| Formula | Case | Method | Valence band maximum below the vacuum level [eV] |
|---|---|---|---|
| (110)-oriented zinc-blende tin carbide surface | 9.0 Å film, hydrogen-capped | PBE | 4.5 |
| zirconia | (101)-oriented film, about 15 Å thick, with S for the outermost O | HSE06@PBE | 7.7 |
| FeOCl-type hafnium nitride chloride | two-dimensional (2D) nanosheet, 2 layers | PBE0@PBE | 7.2 |
| (112̄0)-oriented ilmenite potassium metaantimonate surface | 11.0 Å film | PBE | 6.3 |